First-principles data

compound	case	method	remark	harmonic wavenumber [cm-1]	harmonic wavenumber with D in place of H [cm-1]
α-cristobalite SiO2(101) surface with 4.9 single silanol groups per nm²	band of the O-H stretch of hydrogen-bonded OH bonded to Si (one mode per cell) at the reacting site after the step O-HfBr3* + NH3 → O-HfBr2(NH2)* + HBr (earlier: HfBr4 binds at O-H and loses Br as HBr), 1.6 nm² supercell	r²SCAN+rVV10	such values missed their lab check in r2SCAN+rVV10; the product may have lower forms	3120	2280